formula & symmetry & theory & bulk modulus [GPa] \\
\hline
hexagonal ordered Mg2RuGe0.5Si0.5 & P-6m2 & DFT-r2SCAN & 98 \\
tetragonal MnCo2AuN & P4/mmm & DFT-r2SCAN & 187 \\